crystal & symmetry & case & theory & remark & result \\
\hline
Nb3Al5 & Pmmm & - & PET-OMAD-S (machine-learned potential) & without LO-TO splitting & maximum zone-center phonon frequency (no LO-TO splitting) 362 1/cm \\
tetragonal PdSe & P42/m & +2% strain along the [100] axis, no transverse cell relaxation & DFT (PBEsol) & - & density of states N(E) averaged over approximately E_F ± 0.4 eV 0.232 states/eV per atom; strain energy 3.325 meV/atom; applied uniaxial stress (σ > 0 for tension) 2.763 GPa \\